Simulation summary

Within r2SCAN meta-GGA, the (001) surface of Ba3Ga2Si4 (space group No. 12) (slab thickness = 8.8 Å) is found to have a surface formation energy of 0.56 J/m^2. Within HSE06 hybrid DFT, the (110) surface of MoNb2Ti (space group No. 225) (slab thickness = 9.1 Å) (remark: doubtful: it includes the strain energy of another functional's geometry) is found to have a surface formation energy of 2.27 J/m^2. The (110) surface of Al4Co5In (space group No. 123) (slab thickness = 8.0 Å) was studied in HSE06 hybrid DFT (remark: doubtful: it includes the strain energy of another functional's geometry), where its surface formation energy equals 2.22 J/m^2. The (010) surface of MgO4Zn3 (space group No. 63) (slab thickness = 7.8 Å) was studied in DFT-LDA (remark: doubtful: it includes the strain energy of another functional's geometry), where its surface formation energy equals 2.77 J/m^2. Within r2SCAN meta-GGA, the (100) surface of AsO8VY2 (space group No. 119) (slab thickness = 10.6 Å) is found to have a surface formation energy of 0.67 J/m^2. Within r2SCAN meta-GGA, the (010) surface of Hf2IrO8W (space group No. 35) (slab thickness = 10.2 Å) is found to have a surface formation energy of 0.81 J/m^2. Within GGA-PBEsol, the (11-20) surface of CrIr2Pd (space group No. 166) (slab thickness = 6.7 Å) is found to have a surface formation energy of 2.93 J/m^2. The (100) surface of IrV9 (space group No. 12) (slab thickness = 12.0 Å) was studied in HSE06 hybrid DFT (remark: doubtful: it includes the strain energy of another functional's geometry), where its surface formation energy equals 3.48 J/m^2. The (001) surface of AuCu3Al2 (space group I41/amd) (11.5 Å film) was studied in BLYP (remark: doubtful: it includes the strain energy of another functional's geometry), where its surface formation energy equals 1.20 J/m^2. The (010) surface of Ca2CrNbO6 (space group No. 14) (slab thickness = 11.0 Å) was studied in r2SCAN meta-GGA (remark: not the ground state), where its surface formation energy equals 1.52 J/m^2. Within HSE06 hybrid DFT, the (110) surface of CoK2Pd2S4 (space group No. 69) (slab thickness = 5.3 Å) (remark: doubtful: it includes the strain energy of another functional's geometry) is found to have a surface formation energy of 0.61 J/m^2. Within N12, the (100) surface of Cl2Fr4O (space group No. 139) (slab thickness = 14.5 Å) (remark: doubtful: it includes the strain energy of another functional's geometry) is found to have a surface formation energy of 0.04 J/m^2. Within PBEsol+D3, the (100) surface of Au2Ca2Zn (space group No. 127) (slab thickness = 7.3 Å) (remark: doubtful: it includes the strain energy of another functional's geometry) is found to have a surface formation energy of 1.24 J/m^2. The (11-20) surface of Co2Ni2Pd3 (space group No. 160) (slab thickness = 3.9 Å) was studied in r2SCAN meta-GGA, where its surface formation energy equals 1.89 J/m^2. Within SevenNet-l3i5 (machine-learned potential), the (100) surface of CoHfSi (space group No. 129) (slab thickness = 9.2 Å) is found to have a surface formation energy of 2.10 J/m^2. The (010) surface of FeGeMn (space group No. 59) (slab thickness = 5.7 Å) was studied in mBEEF (remark: doubtful: it includes the strain energy of another functional's geometry), where its surface formation energy equals 1.70 J/m^2. Within PET-OMat-S (machine-learned potential), the (010) surface of PbSSeSn (space group No. 8) (slab thickness = 6.3 Å) is found to have a surface formation energy of 0.38 J/m^2. Within GGA-PBEsol, the (100) surface of CoCuPt (space group No. 107) (slab thickness = 5.3 Å) is found to have a surface formation energy of 2.16 J/m^2. The (110) surface of Ag2As2Si (space group No. 122) (slab thickness = 12.0 Å) was studied in GGA-PBEsol, where its surface formation energy equals 0.45 J/m^2. The (11-20) surface of LaIrAs2 (space group R-3m) (10.2 Å film) was studied in optB88-vdW (remark: doubtful: it includes the strain energy of another functional's geometry), where its surface formation energy equals 1.26 J/m^2. Within SevenNet-0 (machine-learned potential), the (010) surface of Ba6O5F (space group C2/m) (5.8 Å film) is found to have a surface formation energy of 0.93 J/m^2. Within HSE06 hybrid DFT, the (110) surface of Ag2ScZn (space group No. 99) (slab thickness = 7.0 Å) (remark: doubtful: it includes the strain energy of another functional's geometry) is found to have a surface formation energy of 1.02 J/m^2. The (10-10) surface of Sc4Au3Sn (space group R-3m) (6.9 Å film) was studied in MS1 (remark: doubtful: it includes the strain energy of another functional's geometry), where its surface formation energy equals 1.28 J/m^2. The (100) surface of Cd2HgSSe2 (space group No. 36) (slab thickness = 12.8 Å) was studied in GGA-PBEsol, where its surface formation energy equals 0.30 J/m^2. Within HISS, the (110) surface of CuGaIrPd (space group No. 216) (slab thickness = 6.3 Å) (remark: doubtful: it includes the strain energy of another functional's geometry) is found to have a surface formation energy of 1.85 J/m^2. Within HSE06 hybrid DFT, the (11-20) surface of AlHPRb (space group No. 186) (slab thickness = 7.9 Å) is found to have a surface formation energy of 0.48 J/m^2. The (001) surface of BaAuGe2 (space group Cmcm) (11.2 Å film) was studied in GGA-PBEsol, where its surface formation energy equals 0.79 J/m^2. Within r2SCAN meta-GGA, the (100) surface of Mg3ZnO4 (space group P4/nmm) (4.5 Å film) is found to have a surface formation energy of 2.41 J/m^2. Within HSEsol+SOC, the (11-20) surface of InAlPSb (space group R3m) (10.5 Å film) (remark: doubtful: it includes the strain energy of another functional's geometry) is found to have a surface formation energy of 0.39 J/m^2. The (001) surface of Co5FeMn6 (space group No. 71) (slab thickness = 11.9 Å) was studied in vdW-DF-C09 (remark: doubtful: it includes the strain energy of another functional's geometry), where its surface formation energy equals 3.16 J/m^2. The (100) surface of Ni2AuZn (space group I-4m2) (7.5 Å film) was studied in BLYP (remark: doubtful: it includes the strain energy of another functional's geometry), where its surface formation energy equals 1.18 J/m^2. Within r2SCAN meta-GGA, the (110) surface of OScTi (space group No. 129) (slab thickness = 4.4 Å) is found to have a surface formation energy of 1.41 J/m^2.